First-principles data

## amorphous InGaZnO_x (In/Ga/Zn molar ratio 1/4/1), O vacancy holding two H (charge +2)
r²SCAN results
remark: not checked against measurements; a learned potential made the glass; without the cell's charged background, about 0.2 eV higher per unit of positive charge; with the core hole its sign may differ; some sites aren't minima in HSE06; some sites include a lasting rearrangement of the glass
initial-state O 1s binding energy shift (averaged over non-hydroxyl O within 4 Å of the defect, relative to the same atoms in the defect-free structure, mean of 9 sites): 0.17 eV
initial-state O 1s core-electron binding energy shift (ΔCEBE) from the same atoms in the defect-free host, averaged over non-hydroxyl O within 4 Å of the defect, minimum of 9 sites sampled: 0.07 eV
initial-state O 1s ⟨EB(with defect) − EB(without defect)⟩ over the same non-OH O atoms within 4 Å of the defect (maximum of 9 sites): 0.26 eV